First-principles data

crystal & space group & system & theory & result \\
\hline
W$_{6}$RhPt & P4/mmm & - & LAK & density of states within about 0.2 eV of the Fermi level 0.773 states/eV per atom \\
BaAl2ZrO6 & R32 & at 6 GPa & rigid-ion Morse (force field) & volume 10.6 Å³/atom \\